Simulation summary

- SrCa2Pd2(100) slab [No. 127], 7.9 Å thin film: r²SCAN mean nearest-neighbor separation 2.984 angstrom, distance between the top and bottom atomic planes of the slab 6.783 angstrom, shortest interatomic distance 2.789 angstrom
- Sc3SiN, film with its surfaces parallel to the (100) planes, thickness t ≈ 9 Å (ordered-cell indices), In substitution at the outermost Sc sites: GGA-PBEsol mean nearest-neighbor separation 2.317 angstrom, vertical distance between the top and bottom atoms 9.078 angstrom, distance from a substituent to the closest unsubstituted atom of the slab 2.613 angstrom
- Pd6CuAl2(001) slab [No. 69], 18.2 Å thin film: r²SCAN mean nearest-neighbor separation 2.537 angstrom, distance between the top and bottom atomic planes of the slab 16.24 angstrom, shortest interatomic distance 2.520 angstrom
- LaInOSe2 [P4/nmm], (101) surface, 7.8 Å film: HSE mean nearest-neighbor separation 2.438 angstrom, distance between the top and bottom atomic planes of the slab 7.602 angstrom, shortest interatomic distance 2.208 angstrom
- LaNi4Ge2(101) slab [No. 140], 13.1 Å thin film: r²SCAN mean nearest-neighbor separation 2.430 angstrom, distance between the top and bottom atomic planes of the slab 12.18 angstrom, shortest interatomic distance 2.324 angstrom
- ordered MgHf0.5Zr1.5N3(010) slab [No. 12], 4.8 Å thin film: r²SCAN mean nearest-neighbor separation 2.173 angstrom, distance between the top and bottom atomic planes of the slab 3.191 angstrom, shortest interatomic distance 2.148 angstrom
- Fr2WBr6 [Fm-3m], (111) surface, 12.3 Å film: r²SCAN mean nearest-neighbor separation 2.824 angstrom, distance between the top and bottom atomic planes of the slab 9.274 angstrom, shortest interatomic distance 2.535 angstrom
- CaLa4Au5, film with its surfaces parallel to the (110) planes, around 10 Å thick, {110} surface in the parent cubic setting, substitutional Sr on the outermost Ca sites: GGA-PBEsol mean nearest-neighbor separation 3.043 angstrom, vertical distance between the top and bottom atoms 8.186 angstrom, distance from a substituent to the closest unsubstituted atom of the slab 3.186 angstrom
- SrIrNiSb2(100) slab [No. 129], 13.6 Å thin film: r²SCAN mean nearest-neighbor separation 2.667 angstrom, distance between the top and bottom atomic planes of the slab 12.11 angstrom, shortest interatomic distance 2.444 angstrom
- Ru2IrCo(11-20) slab [No. 187], 6.7 Å thin film: r²SCAN mean nearest-neighbor separation 2.523 angstrom, distance between the top and bottom atomic planes of the slab 5.288 angstrom, shortest interatomic distance 2.408 angstrom
- Ba2PtSi(11-20) slab [No. 160], 8.6 Å thin film: r²SCAN mean nearest-neighbor separation 2.787 angstrom, distance between the top and bottom atomic planes of the slab 6.872 angstrom, shortest interatomic distance 2.381 angstrom
- Ti3Ta(100) slab [No. 44], 8.4 Å thin film: r²SCAN mean nearest-neighbor separation 2.727 angstrom, distance between the top and bottom atomic planes of the slab 7.250 angstrom, shortest interatomic distance 2.655 angstrom
- HfNi2Si2(100) slab [No. 129], 5.5 Å thin film: r²SCAN mean nearest-neighbor separation 2.356 angstrom, distance between the top and bottom atomic planes of the slab 4.160 angstrom, shortest interatomic distance 2.214 angstrom
- CuIn2AsS2(100) slab [No. 119], 4.1 Å thin film: r²SCAN mean nearest-neighbor separation 2.391 angstrom, distance between the top and bottom atomic planes of the slab 4.201 angstrom, shortest interatomic distance 2.282 angstrom
- Ti6AuGa5(001) slab [No. 71], 5.9 Å thin film: r²SCAN mean nearest-neighbor separation 2.742 angstrom, distance between the top and bottom atomic planes of the slab 4.144 angstrom, shortest interatomic distance 2.728 angstrom
- ThRh2B2C(100) slab [No. 139], 7.7 Å thin film: r²SCAN mean nearest-neighbor separation 1.902 angstrom, distance between the top and bottom atomic planes of the slab 5.785 angstrom, shortest interatomic distance 1.477 angstrom
- Sr3Pd2Sn3(010) slab [No. 12], 11.7 Å thin film: GGA-PBEsol mean nearest-neighbor separation 2.871 angstrom, distance between the top and bottom atomic planes of the slab 9.372 angstrom, shortest interatomic distance 2.612 angstrom
- VB3 [C2/m], (001) surface, 5.5 Å film: r²SCAN mean nearest-neighbor separation 1.741 angstrom, distance between the top and bottom atomic planes of the slab 4.007 angstrom, shortest interatomic distance 1.617 angstrom
- Pb4SSeTe2 [Cm], (010) surface, 11.0 Å film: GGA-PBEsol mean nearest-neighbor separation 2.853 angstrom, distance between the top and bottom atomic planes of the slab 9.157 angstrom, shortest interatomic distance 2.594 angstrom
- Ta5W4Al(101) slab [No. 123], 9.6 Å thin film: r²SCAN mean nearest-neighbor separation 2.694 angstrom, distance between the top and bottom atomic planes of the slab 8.818 angstrom, shortest interatomic distance 2.570 angstrom
- ordered Hf1.5Zr0.5CN(010) slab [No. 12], 4.9 Å thin film: r²SCAN mean nearest-neighbor separation 2.223 angstrom, distance between the top and bottom atomic planes of the slab 3.250 angstrom, shortest interatomic distance 2.189 angstrom
- NiS2 (nickel disulfide) [No. 58], (100) slab, 18.1 Å thin film: r²SCAN mean nearest-neighbor separation 2.135 angstrom, distance between the top and bottom atomic planes of the slab 17.52 angstrom, shortest interatomic distance 2.032 angstrom
- FeRhS4(010) slab [No. 14], 5.5 Å thin film: GGA-PBEsol mean nearest-neighbor separation 2.197 angstrom, distance between the top and bottom atomic planes of the slab 3.969 angstrom, shortest interatomic distance 2.161 angstrom
- HfZr3Se8 [R-3m], sheet, 1 layer: HSE06+D3 mean nearest-neighbor separation 2.673 angstrom, vertical distance between the top and bottom atoms 3.136 angstrom, lattice parameter along the a axis 7.545 angstrom
- TiNbO4(100) slab [No. 51], 7.8 Å thin film: r²SCAN mean nearest-neighbor separation 1.856 angstrom, distance between the top and bottom atomic planes of the slab 6.407 angstrom, shortest interatomic distance 1.755 angstrom
- CaAu2GaAl, film with its surfaces parallel to the (100) planes, thickness ≈ 8 Å, In substituted for the outermost Al: GGA-PBEsol mean nearest-neighbor separation 2.681 angstrom, vertical distance between the top and bottom atoms 7.175 angstrom, distance from a substituent to the closest unsubstituted atom of the slab 2.776 angstrom
- PdF4 (palladium tetrafluoride) [No. 64], free-standing 2D crystal, 3-layer-thick film: r2SCAN+D3(BJ) mean nearest-neighbor separation 1.913 angstrom, vertical distance between the top and bottom atoms 12.57 angstrom, average interlayer spacing 4.777 angstrom
- Co2WSi2(100) slab [No. 139], 5.3 Å thin film: r²SCAN mean nearest-neighbor separation 2.248 angstrom, distance between the top and bottom atomic planes of the slab 3.903 angstrom, shortest interatomic distance 2.136 angstrom
- TaWN2(110) slab [No. 36], 12.2 Å thin film: r²SCAN mean nearest-neighbor separation 2.125 angstrom, distance between the top and bottom atomic planes of the slab 11.01 angstrom, shortest interatomic distance 2.017 angstrom
- Ba4Mg5La(110) slab [No. 123], 5.9 Å thin film: r²SCAN mean nearest-neighbor separation 3.438 angstrom, distance between the top and bottom atomic planes of the slab 3.568 angstrom, shortest interatomic distance 3.188 angstrom
- Sc3Pt2(10-10) slab [No. 164], 3.9 Å thin film: r²SCAN mean nearest-neighbor separation 2.575 angstrom, distance between the top and bottom atomic planes of the slab 2.673 angstrom, shortest interatomic distance 2.538 angstrom
- PtPdAgB(11-20) slab [No. 160], 9.2 Å thin film: r²SCAN mean nearest-neighbor separation 2.238 angstrom, distance between the top and bottom atomic planes of the slab 7.751 angstrom, shortest interatomic distance 1.991 angstrom